We ran HSE06 on Bi1 Sb1 Tl2 [I-42d] and found that its average volume per atom is 39 Å3/atom.

When Al1 B2 N2 P1 [I-4m2] is calculated with r2SCAN, the formation energy is -0.7 eV per atom.

When Cd6 S2 Se5 Zn1 [R3m] is calculated with HSE06, the m<sub>e</sub>* is 0.13 mₑ.

We ran HSE06 on Al2 Ga1 Ir1 [Cmcm] (on the lattice of CoGaAl2) and found that its N(E) within ~0.2 eV of E<sub>F</sub> is 0.241 states/eV per atom.

When ordered Hf<sub>0.2</sub>Ti<sub>0.8</sub>S<sub>2</sub> [C2/m] (+1.6% biaxial strain in the (001) plane) is calculated with r2SCAN+rVV10, the strain energy is 3.426 meV atom⁻¹ and the average in-plane normal stress (+ tensile, − compressive) is 1.682 GPa.

We ran PBEsol on ordered Hf<sub>0.75</sub>Zr<sub>0.25</sub>O<sub>2</sub> [P1] and found that its G<sub>H</sub> is 98.16 GPa, its Hill-averaged Young's modulus is 251.8 GPa, its highest phonon frequency at q = 0 for the cell used in the calculation is 751.1 cm^-1, its mixing enthalpy with respect to P21/c HfO<sub>2</sub> and P21/c ZrO<sub>2</sub> is 0.315 meV atom⁻¹, its Poisson's ratio (Voigt–Reuss–Hill average) is 0.282 and its polycrystalline longitudinal sound velocity is 5.964 km/s.

When ordered Pd<sub>3</sub>AuZn<sub>1.5</sub>Cd<sub>0.5</sub> [I4mm] is calculated with r2SCAN+rVV10, the average volume per atom is 15 Å3/atom.

We ran r2SCAN on FrScO2 [P63/mmc] and found that its static dielectric constant κ is 33.

We ran BLYP on As1 Mg2 N3 [Cmc2<sub>1</sub>] and found that its m<sub>e</sub>* is 0.29 mₑ.

When ordered SrLaAgSe<sub>0.5</sub>S<sub>2.5</sub> [Cm] is calculated with LDA (remark: doubtful: it includes the strain energy of another functional's geometry), the formation energy is -1.7 eV per atom.

We ran r2SCAN+D3(BJ)-ATM on TaWSe3Te [P3m1] and found that its average volume per atom is 23 Å3/atom.

We ran r2SCAN+D3(BJ) on ordered Hf<sub>0.5</sub>Zr<sub>0.5</sub>SeTe [Cm] (-3% biaxial strain in the (100) plane) (remark: without LO-TO splitting) and found that its highest-frequency Γ mode without LO–TO splitting is 243 cm^-1.

We ran r2SCAN on B6 N1 P5 [P-62m] and found that its hole effective mass (harmonic mean over directions) is 0.246 mₑ.

When ordered CaCd<sub>0.5</sub>Zn<sub>0.5</sub>Se<sub>2</sub> [Amm2] is calculated with r2SCAN, the average volume per atom is 30 Å3/atom.

We ran HSE06 on Rh1 S2 Te1 [C2/m] (+1.6% biaxial strain in the (001) plane) and found that its average volume per atom is 21 Å3/atom.

When In6 P1 Sb5 [C222] (at 1 GPa) is calculated with PBEsol, the lowest ω<sub>opt</sub>(Γ) (< 0 if imaginary) is 34.50 cm^-1.